Within r2SCAN, Y2CoRhB2N2 [P-4m2] is found to have an average Bader volume per Y atom of 13.0 Å^3, an average Bader volume per Co atom of 11.5 Å^3, an average Bader volume per Rh atom of 16.0 Å^3, an average Bader volume per B atom of 6.1 Å^3 and an average Bader volume per N atom of 14.7 Å^3.
MnV2Te6 [C2/m] was studied in r2SCAN+rVV10, where its average Bader volume per Mn atom equals 12.2 Å^3, its average Bader volume per V atom equals 11.5 Å^3 and its average Bader volume per Te atom equals 33.4 Å^3.
Within r2SCAN+U, K2Mn3(SO4)3(OH)2·2H2O [Cmc21] is found to have an average Bader volume per K atom of 20.4 Å^3, an average Bader volume per Mn atom of 10.3 Å^3, an average Bader volume per H atom of 2.0 Å^3, an average Bader volume per S atom of 3.5 Å^3 and an average Bader volume per O atom of 15.8 Å^3.
Within r2SCAN, VPt [P4/mmm] is found to have an average Bader volume per V atom of 9.8 Å^3 and an average Bader volume per Pt atom of 18.6 Å^3.
Y2Pt2Si3 [Cmcm] was studied in r2SCAN, where its average Bader volume per Y atom equals 14.7 Å^3, its average Bader volume per Pt atom equals 21.8 Å^3 and its average Bader volume per Si atom equals 17.6 Å^3.
NaTbF4 [I41/amd] was studied in r2SCAN, where its average Bader volume per Na atom equals 7.9 Å^3, its average Bader volume per Tb atom equals 13.2 Å^3 and its average Bader volume per F atom equals 14.4 Å^3.
Within r2SCAN, Al2GeSe4 [Cccm] is found to have an average Bader volume per Al atom of 6.0 Å^3, an average Bader volume per Ge atom of 20.9 Å^3 and an average Bader volume per Se atom of 33.6 Å^3.
Within r2SCAN, YScGa6 [P4/mmm] is found to have an average Bader volume per Y atom of 15.0 Å^3, an average Bader volume per Sc atom of 11.4 Å^3 and an average Bader volume per Ga atom of 19.6 Å^3.
Within r2SCAN, Ag3(PO4)2 [P21/c] is found to have an average Bader volume per Ag atom of 16.3 Å^3, an average Bader volume per P atom of 2.9 Å^3 and an average Bader volume per O atom of 14.3 Å^3.
Within r2SCAN, TiVMn2 [Fm-3m] is found to have an average Bader volume per Ti atom of 9.9 Å^3, an average Bader volume per V atom of 11.5 Å^3 and an average Bader volume per Mn atom of 15.4 Å^3.
Rb2RuCl2F4 [C2/m] was studied in r2SCAN+rVV10, where its average Bader volume per Rb atom equals 25.8 Å^3, its average Bader volume per Ru atom equals 11.0 Å^3, its average Bader volume per Cl atom equals 28.8 Å^3 and its average Bader volume per F atom equals 15.6 Å^3.
BaRhGa3 [Imma] was studied in r2SCAN, where its average Bader volume per Ba atom equals 27.2 Å^3, its average Bader volume per Rh atom equals 22.9 Å^3 and its average Bader volume per Ga atom equals 20.1 Å^3.
Within r2SCAN, Ca4PdIn [C2/c] is found to have an average Bader volume per Ca atom of 18.7 Å^3, an average Bader volume per Pd atom of 39.9 Å^3 and an average Bader volume per In atom of 68.2 Å^3.
Within r2SCAN, Pd4Au [Immm] is found to have an average Bader volume per Pd atom of 15.1 Å^3 and an average Bader volume per Au atom of 17.1 Å^3.
Within r2SCAN+U, CsNpSbO6 [Imma] is found to have an average Bader volume per Cs atom of 38.3 Å^3, an average Bader volume per Np atom of 13.9 Å^3, an average Bader volume per Sb atom of 8.9 Å^3 and an average Bader volume per O atom of 15.4 Å^3.
Within r2SCAN+rVV10, Ba3GeSe5 [Pnma] is found to have an average Bader volume per Ba atom of 27.7 Å^3, an average Bader volume per Ge atom of 14.1 Å^3 and an average Bader volume per Se atom of 36.0 Å^3.
Within r2SCAN+rVV10, C4H14N2O11S2U [C2/c] is found to have an average Bader volume per N atom of 10.8 Å^3, an average Bader volume per H atom of 4.2 Å^3, an average Bader volume per U atom of 14.3 Å^3, an average Bader volume per C atom of 8.0 Å^3, an average Bader volume per O atom of 16.2 Å^3 and an average Bader volume per S atom of 3.5 Å^3.
Ca4YPt5 [P4/mmm] was studied in r2SCAN, where its average Bader volume per Ca atom equals 12.6 Å^3, its average Bader volume per Y atom equals 13.9 Å^3 and its average Bader volume per Pt atom equals 29.0 Å^3.
Within r2SCAN, Lu5Co4Si14 [P21/c] is found to have an average Bader volume per Lu atom of 13.7 Å^3, an average Bader volume per Co atom of 13.3 Å^3 and an average Bader volume per Si atom of 16.6 Å^3.
Within r2SCAN, Zr4GeC2 [Cmcm] is found to have an average Bader volume per Zr atom of 14.5 Å^3, an average Bader volume per Ge atom of 25.6 Å^3 and an average Bader volume per C atom of 15.5 Å^3.
Within r2SCAN, RhPt3Ge2 [Pmc21] is found to have an average Bader volume per Rh atom of 15.7 Å^3, an average Bader volume per Pt atom of 17.4 Å^3 and an average Bader volume per Ge atom of 11.3 Å^3.
Within r2SCAN, La2MgZn4In3 [P-4m2] is found to have an average Bader volume per La atom of 25.2 Å^3, an average Bader volume per Mg atom of 8.1 Å^3, an average Bader volume per Zn atom of 22.3 Å^3 and an average Bader volume per In atom of 26.8 Å^3.
Within r2SCAN+rVV10, NaTlAg2Cl6 [R3] is found to have an average Bader volume per Na atom of 9.1 Å^3, an average Bader volume per Tl atom of 17.8 Å^3, an average Bader volume per Ag atom of 20.0 Å^3 and an average Bader volume per Cl atom of 29.2 Å^3.
lithium cerium tetraphosphate [C2/c] was studied in r2SCAN+U, where its average Bader volume per Li atom equals 3.1 Å^3, its average Bader volume per Ce atom equals 17.5 Å^3, its average Bader volume per P atom equals 2.8 Å^3 and its average Bader volume per O atom equals 16.4 Å^3.